Calculated properties

Q: What does r2SCAN+U+rVV10 give for KLiCoCl₄ (space group #11)?
A: The 3p orbital population per K atom (occupied states) is 6.0, the normalized first moment of the occupied K 3p projected density of states about the VBM is -11.84 eV, the 3d orbital population per Co atom (occupied states) is 7.2, the normalized first moment of the occupied Co 3d projected density of states about the VBM is -2.80 eV, the 3p orbital population per Cl atom (occupied states) is 5.7 and the normalized first moment of the occupied Cl 3p projected density of states about the VBM is -1.75 eV.